Computed values

ScInIrO₆ (P321, No. 150) was studied in r²SCAN, where its shear modulus of elasticity equals 65 GPa and its Young modulus equals 172 GPa. Within RPBE, the (100) surface plane of LaBi (Fm-3m, No. 225) is found to have a DFT (RPBE) adsorption energy for N* of 0.78 eV.